We ran r²SCAN on CaZr2Pt2 (space group I4/mmm) and found that its elastic stiffness C11 is 183 GPa, its elastic stiffness C12 is 75.1 GPa, its elastic stiffness C13 is 91.5 GPa, its elastic stiffness C33 is 145 GPa, its elastic stiffness C44 is 30.0 GPa and its elastic stiffness C66 is 50.0 GPa.
When TiVIn2 (space group P4/mmm) is calculated with r²SCAN, the PDOS(E$_F$) of titanium 3d orbitals per eV per atom of Ti is 1.00, the PDOS(E$_F$) of vanadium 3d orbitals per eV per atom of V is 0.94, the PDOS(E$_F$) of indium 5s orbitals per eV per atom of In is 0.012 and the PDOS(E$_F$) of indium 5p orbitals per eV per atom of In is 0.17.